Calculated properties

At the ωB97X-D3(BJ) level, gaseous PdMe2(PMe3) (name: dimethyl(trimethylphosphine)palladium) shows a Hirshfeld partial charge on palladium of 0.40 e, a lowest net Hirshfeld charge of an individual CH₃ ligand of -0.32 e, a most positive Hirshfeld ligand charge q(CH3) of -0.19 e and a Hirshfeld q(PMe3) of 0.10 e.